Calculated properties

Calculations on Co3Cu3Ni2 in Pmm2, orthorhombic (same cell size and shape as Co3Pd3Ni2) with LAK yield a DOS near E_F (about ±0.2 eV) of 0.716 states/eV per atom, a spin polarisation of the electronic states near the Fermi level of -62.49 % and a max. atomic spin moment m_s of 2.107 Bohr magnetons.

With HSE06@PBE, we obtain for AsSe3Tl3 in R3m, rhombohedral a calculated E_g^dir of 1.215 eV. Experimentally, it has a band gap of 1.3 eV.

With DFT (PBEsol), we obtain for PbSe5Sn4 in I4/mmm, tetragonal (uniaxial strain ∥ [100]: +0.75%) a calculated electronic band gap of 0.00 eV.

Calculations on matlockite-type FIPb with DFT (PBEsol) (remark: doubtful) yield a hole effective mass m_h* harmonically averaged over directions of 0.850 m0.

With DFT-LDA, we obtain for a sheet of C (ΔL/L_0 = +1% along the in-plane direction orthogonal to a shortest lattice vector, other dimensions clamped) (remark: doubtful: the gap is so narrow that the bands may be crossed or inverted) a calculated E_g^dir of 0.018 eV.

With DFT (PBE), we obtain for CdPbAs2 in P-4m2 (at 8 GPa) (remark: without LO-TO splitting) a highest Γ-point phonon frequency of 233 cm^-1.

With r2SCAN meta-GGA, we obtain for TaVCN in P31m (-0.75% uniaxial strain along [11-20]) a cell volume per atom of 10.0 A^3/atom.

With LAK, we obtain for Mg3SeSi in P3m1, trigonal (remark: doubtful: it includes the strain energy of another functional's geometry) a formation enthalpy of -0.34 eV per atom.